When ScVO$_3$(10-11) in R-3 (8.5 Å film) is calculated with DFT-r2SCAN, the ionization energy is 3.44 eV. When a slab cut parallel to the (0001) plane of Ba$_2$NiF$_6$ (about 9 Å thick (on the ordered crystal's own axes), with Sr for the outermost Ba) is calculated with DFT-PBEsol, the ionization energy is 4.49 eV.